| Crystal | System | Theory | Remark | Result |
|---|---|---|---|---|
| one oxygen atom introduced into the amorphous WSi2 structure | in one cell, at the highest saddle of the easiest endless path, with nearby atoms Si 1.71, Si 1.77, Si 1.96, W 2.58 Å away, without zero-point energy | r2SCAN | not checked against measurements; for H in metallic glasses such barriers are mostly above the measured ones; a learned potential made the glass | per-atom activation energy of the permeation coefficient with spin-triplet O2 gas as the reference -0.63 eV |
| one hydrogen atom introduced into the amorphous Ta50N32O18 structure | in one cell, at the highest saddle of the easiest endless path, with nearby atoms Ta 1.83, Ta 1.84, Ta 1.89, O 2.10 Å away, without zero-point energy | r2SCAN | not checked against measurements; for H in metallic glasses such barriers are mostly above the measured ones; a learned potential made the glass | permeation activation energy (per atom, referenced to gas-phase H2) 0.73 eV; activation energy for diffusion Qd 1.25 eV |
| one oxygen atom introduced into the amorphous Ta36Si14N50 structure | mean over cells, without zero-point energy | PBEsol on rescaled r2SCAN geometries | not checked against measurements; one hop may have a higher saddle; the chain of hops may not join up in DFT; a cell of the glass isn't fully settled; leaves out a cell with no converged saddle; for H in metallic glasses such barriers are mostly above the measured ones; a learned potential made the glass | per-atom activation energy of the permeation coefficient with spin-triplet O2 gas as the reference -1.62 eV |
| an extra C atom in amorphous WSi2 | in one cell, at the highest saddle of the easiest endless path, with nearby atoms W 1.95, W 1.97, W 2.24, W 2.38 Å away, without zero-point energy | r2SCAN | not checked against measurements; for H in metallic glasses such barriers are mostly above the measured ones; a learned potential made the glass | activation energy of permeation (per atom, from diamond) 2.57 eV; activation energy for diffusion Qd 1.92 eV |
| an extra F atom in amorphous Ta36Si14N50 | in one cell, at the highest saddle of the easiest endless path, with nearby atoms Si 1.88, Ta 2.07, Si 2.16 Å away, without zero-point energy | RPBE on rescaled r2SCAN geometries | not checked against measurements; for H in metallic glasses such barriers are mostly above the measured ones; a learned potential made the glass | permeation activation energy (per atom, referenced to gas-phase F2) -1.06 eV; activation energy for diffusion Qd 2.43 eV |
| one chlorine atom introduced into the amorphous Ti37Al27C36 structure | in one cell, at the highest saddle of the easiest endless path, with nearby atoms Al 2.22, Al 2.26, Ti 2.35, Al 2.54 Å away, without zero-point energy | r2SCAN | not checked against measurements; for H in metallic glasses such barriers are mostly above the measured ones; a learned potential made the glass | permeation activation energy (per atom, referenced to gas-phase Cl2) 1.94 eV |
| an extra H atom in amorphous Ti60Ni40 | in one cell, at the highest saddle of the easiest endless path, with nearby atoms Ni 1.59, Ti 1.87, Ti 1.97, Ti 1.97 Å away, without zero-point energy | RPBE on rescaled r2SCAN geometries | the same calculation in r2SCAN missed its lab check on diffusion barriers; for H in metallic glasses such barriers are mostly above the measured ones; a learned potential made the glass | permeation activation energy (per atom, referenced to gas-phase H2) 0.02 eV; activation energy for diffusion Qd 0.58 eV |
| an extra F atom in amorphous TiSi | in one cell, at the highest saddle of the easiest endless path, with nearby atoms Si 1.93, Ti 2.13, Ti 2.37, Ti 2.54 Å away, without zero-point energy | r2SCAN | not checked against measurements; for H in metallic glasses such barriers are mostly above the measured ones; a learned potential made the glass | permeation activation energy (per atom, referenced to gas-phase F2) -1.30 eV |
| one fluorine atom introduced into the amorphous W2N structure | mean over cells, without zero-point energy | RPBE on rescaled r2SCAN geometries | not checked against measurements; a cell of the glass isn't fully settled; leaves out a cell with no converged saddle; for H in metallic glasses such barriers are mostly above the measured ones; a learned potential made the glass | permeation activation energy (per atom, referenced to gas-phase F2) 0.31 eV |
| one fluorine atom introduced into the amorphous Ti35Al15N50 structure | mean over cells, without zero-point energy | PBEsol on rescaled r2SCAN geometries | not checked against measurements; the glass itself settled at a saddle, which makes this unsure; for H in metallic glasses such barriers are mostly above the measured ones; a learned potential made the glass | permeation activation energy (per atom, referenced to gas-phase F2) -2.07 eV |
| one oxygen atom introduced into the amorphous Mo2C structure | in one cell, at the highest saddle of the easiest endless path, with nearby atoms Mo 1.96, Mo 1.99, Mo 2.16, C 2.24, Mo 2.40 Å away, without zero-point energy | PBEsol on rescaled r2SCAN geometries | not checked against measurements; for H in metallic glasses such barriers are mostly above the measured ones; a learned potential made the glass | per-atom activation energy of the permeation coefficient with spin-triplet O2 gas as the reference 0.11 eV; activation energy for diffusion Qd 2.60 eV |
| one oxygen atom introduced into the amorphous Ru70Ta30 structure | in one cell, at the highest saddle of the easiest endless path, with nearby atoms Ta 2.00, Ru 2.03, Ru 2.07, Ta 2.55 Å away, without zero-point energy | r2SCAN | not checked against measurements; for H in metallic glasses such barriers are mostly above the measured ones; a learned potential made the glass | per-atom activation energy of the permeation coefficient with spin-triplet O2 gas as the reference -0.97 eV; activation energy for diffusion Qd 2.02 eV |